Calculated properties

Task: estimate the DFT (r2SCAN) result for rock salt lead polonide.
Answer: bulk modulus 39 GPa

Task: estimate the DFT (r2SCAN) result for Cu2MgSnSe4 (copper magnesium tin selenide) (space group I-4).
Answer: bulk modulus 59 GPa

Q: What does r²SCAN+rVV10 give for a (101) slab of FeIn3 (space group P42/mnm)?
A: The work function is 4.36 eV.

Task: estimate the vdW-DF-cx result for PbSi4Te4Se (space group R3m).
Answer: calculated band gap 0.06 eV

Task: estimate the r²SCAN+rVV10 result for Mg2AuInTe4 (space group I-42m).
Answer: density 5.47 g/cm³, energy above competing phases 43 meV/atom and cohesive energy 3.11 eV/atom

Q: What does r²SCAN+U+rVV10 give for a (001) slab of CdNi2O4 (space group I41/amd) (remark: may be polar)?
A: The surface energy is 1.28 J/m².

Q: What does HSE06, on the structure from r²SCAN give for GdVO4 (space group I41/a)?
A: The electronic permittivity is 4.35.

Q: What does G0W0 with spin-orbit coupling give for zinc blende ZnS (space group F-43m)?
A: The calculated band gap is 3.72 eV.
When ZnS (F-43m) is measured, the band gap is 3.68 eV (zincblende, 300 K).

Task: estimate the r²SCAN+rVV10 result for Pr2CoN3 (space group Immm).
Answer: shear modulus 101 GPa and Young's modulus 253 GPa

Q: What does r²SCAN+rVV10 give for C14 HfAl2?
A: The elongation of the equilibrium shape is 1.07, the flatness of the equilibrium shape is 1, the share of the equilibrium shape on its main form of face is 25 %, the mean surface energy of the equilibrium shape is 1.99 J/m², the formation energy of a 5 nm particle is -0.253 eV per atom and the sphericity of the equilibrium shape is 0.98.

Q: What does a search for surface states (r²SCAN) give for double perovskite Ba2ScTaO6?
A: The calculated reach of filled surface states into the gap is 0.90 eV.

Task: estimate the DFT (r2SCAN) result for CrTi3V8O28 (space group R-3).
Answer: density 2.82 g/cm³, energy above competing phases 15 meV/atom and cohesive energy 6.01 eV/atom

Q: What does DFT (r2SCAN) give for GdNi2Zn3 (space group P6/mmm)?
A: The formation energy is -0.38 eV per atom.

Q: What does DFT (r2SCAN) give for Fe4AlGe (space group P3m1) (spin polarisation off)?
A: The shear modulus is 125 GPa and the Young's modulus is 319 GPa.

Q: What does DFT (r2SCAN) give for La2NBr2F (space group Ibam) (gap: G0W0, wavelength: 589, thickness: 500)?
A: The calculated Kane energy of the transition across the least direct gap is 0.00 eV.

Task: estimate the r²SCAN+rVV10, for its lowest face result for Zr5Ge2Te2 (space group Cmce).
Answer: surface energy 0.66 J/m² and work function 3.88 eV